Simulation summary

Ag2ZnSiTeS3 [#8], temperature: 300; Boltzmann equation in the hybrid HSE06; HSE06-BTE ⟨κ_l⟩ at 300 K: 0.99 W/(m K); lattice contribution to the thermal conductivity at 300 K, minimized over direction (Boltzmann equation, HSE06 hybrid functional): 0.79 W/(m K); κ_L anisotropy (max/min) at 300 K from the HSE06 phonon BTE: 1.41; average phonon linewidth-to-frequency ratio at 300 K from the Boltzmann transport equation with HSE06: 4.72 %; wave-like tunneling fraction of κ_L at 300 K from the Boltzmann transport equation with HSE06: 11.13 %